Calculated properties

Crystal  System  Theory  Remark  Highest harmonic vibrational frequency [cm-1]
aqueous species AsO(PO4)(OH)³⁻  trigonal pyramidal, singlet, ligand bound by 1 phosphoryl O; ligand, in any protonation state: phosphate  B3LYP-D4/C-PCM with no outer waters  -  3197
[Ga(H2PO4)3(H2O)3] (solvent: water)  octahedral, singlet, ligand bound by 3 phosphoryl O, protonated at phosphoryl O ×6; ligand, in any protonation state: phosphate  B3LYP-D4/C-PCM with no outer waters  a structure keeps a stray imaginary mode  3803
[Cr(C6H5O2)(H2O)4]2+ in water  octahedral, quartet, ligand bound by 1 phenolic O and 1 phenolic OH, protonated at coordinated phenolic O; ligand, in any protonation state: catecholate  B3LYP-D4/C-PCM with no outer waters  -  3793
[Ce(C2H3O2)(OH)(H2O)6]2+ in water  tricapped trigonal prismatic, singlet, ligand bound by 2 carboxyl O; ligand, in any protonation state: acetate  B3LYP-D4/C-PCM with no outer waters  -  3830
[RuO(C3H2O4)(H2O)3] (solvent: water)  octahedral, triplet, ligand bound by 2 carboxyl O; ligand, in any protonation state: malonate  B3LYP-D4/C-PCM with no outer waters  -  3813
[VO(HPO4)(H2O)4] (solvent: water)  distorted octahedral, doublet, ligand bound by 1 phosphoryl O, protonated at phosphoryl O; ligand, in any protonation state: phosphate  B3LYP-D4/C-PCM with no outer waters  -  3809
[Fe(C5H7O2)2(H2O)2]⁺(aq)  octahedral, sextet, ligand bound by 4 carbonyl O; ligand, in any protonation state: acetylacetonate  B3LYP-D4/C-PCM with no outer waters  -  3815
aqueous [Zr(C4H4O4)(OH)2(H2O)2]  distorted octahedral, singlet, ligand bound by 2 carboxyl O; ligand, in any protonation state: succinate  B3LYP-D4/C-PCM with no outer waters  -  3845
[Zn(C6H5N3)2(H2O)4]2+ in water  octahedral, singlet, ligand bound by 2 ring N, protonated at ring N ×2; ligand, in any protonation state: benzotriazole  B3LYP-D4/C-PCM with no outer waters  -  3829
[Sn(C2H7O7P2)(H2O)4]⁺(aq)  roughly square pyramidal, singlet, ligand bound by 1 phosphoryl O, protonated at alcohol O and phosphoryl O ×3; ligand, in any protonation state: 1-hydroxyethane-1,1-diphosphonate  B3LYP-D4/C-PCM with no outer waters  -  3837
[Fe(C6H9N3O2)(OH)(H2O)3]2+ in water  octahedral, sextet, ligand bound by 1 carboxyl O and 1 ring N, protonated at amine N and ring N; ligand, in any protonation state: L-histidinate  B3LYP-D4/C-PCM with no outer waters  -  3817
[AsO(C2O4)(OH)]²⁻ in aqueous solution  distorted seesaw, singlet, ligand bound by 2 carboxyl O; ligand, in any protonation state: oxalate  B3LYP-D4/C-PCM with no outer waters  -  3736
[Co(C7H6N2)(OH)(H2O)3]⁺(aq)  trigonal bipyramidal, quartet, ligand bound by 1 ring N, protonated at ring N; ligand, in any protonation state: benzimidazole  B3LYP-D4/C-PCM with no outer waters  -  3835
aqueous [Ce(C5H7O2)(H2O)6]³⁺  square antiprismatic, singlet, ligand bound by 2 carbonyl O; ligand, in any protonation state: acetylacetonate  B3LYP-D4/C-PCM with no outer waters  -  3821
[Si(C3H2O4)2(OH)2]²⁻ in aqueous solution  octahedral, singlet, ligand bound by 4 carboxyl O; ligand, in any protonation state: malonate  B3LYP-D4/C-PCM with no outer waters  -  3838
[Zn(C3H4N2)3(H2O)3]2+ in water  octahedral, singlet, ligand bound by 3 ring N, protonated at ring N ×3; ligand, in any protonation state: imidazole  B3LYP-D4/C-PCM with no outer waters  -  3836
[Ru(C2H7NO)2(H2O)2]2+ in water  octahedral, singlet, ligand bound by 2 alcohol OH and 2 amine N, protonated at coordinated alcohol O ×2; ligand, in any protonation state: ethanolamine  B3LYP-D4/C-PCM with no outer waters  -  3819
aqueous [WO(C6H6O7)(OH)(H2O)]  distorted octahedral, doublet, ligand bound by 1 alcohol OH and 2 carboxyl O, protonated at carboxyl O and coordinated alcohol O; ligand, in any protonation state: citrate  B3LYP-D4/C-PCM with no outer waters  -  3767
[Zr(C6H10NO4)(OH)(H2O)2] (solvent: water)  capped octahedral, singlet, ligand bound by 2 alcohol O, 1 amine N and 1 carboxyl O; ligand, in any protonation state: bicinate  B3LYP-D4/C-PCM with no outer waters  -  3838